Computed values

NiCu₃Pd₄Mn (#42), P = 4 GPa by GGA-PBEsol → calculated band gap 0.0 eV
IrBiTe (Pmn21) by GGA-PBEsol → calculated band gap 0.0 eV
ordered Sc₀.₆₂₅Ga₀.₃₇₅N (#10) by r²SCAN → calculated band gap 1.4 eV
ZrV₄S₁₀ (#164), -3% biaxial (0001) strain at constant perpendicular cell length by r²SCAN+rVV10 → calculated band gap 0.0 eV
ZrHfI₄Cl₂ (#5), (001) in-plane biaxial strain of -2% by r²SCAN+D3(BJ) → calculated band gap 0.0 eV
PtLa₂P₂ (#194), in the La₂PtAs₂ lattice by HSE → calculated band gap 0.0 eV
NiSiP₂ (#115), (001) in-plane biaxial strain of +1% by HSE → calculated band gap 0.0 eV
ordered Cs₀.₄Na₀.₆Br (#12) by RS-DDH → calculated band gap 6.8 eV
IrSbP (#14), (001) in-plane biaxial strain of +0.8% by HSE → calculated band gap 1.5 eV
Co₃Rh (#187), -1% [0001] uniaxial strain by LDA → calculated band gap 0.0 eV
Nb₂VCN₂ (#164) by LDA (VWN) → calculated band gap 0.0 eV
BiLaKCsTe₄ (#10) by HSE → calculated band gap 2.0 eV
Sb2O3 (P21/m) by vdW-DF2 → calculated band gap 3.0 eV [measured: Sb2O3 (senarmontite, Fd-3m): band gap 4.2 eV]
3R-WS2 (R3m), +1.5% uniaxial strain along [1-100] by HSE06+D3 → calculated band gap 1.7 eV [measured: unstrained WS2 (3R, R3m): optical gap 2.07 eV]
Al₄InFe₇ (#164) by HISS → calculated band gap 0.0 eV
C₂Cl₄N₃P (#63), (010) in-plane biaxial strain of -1.5% by HSE06+D3 → calculated band gap 4.9 eV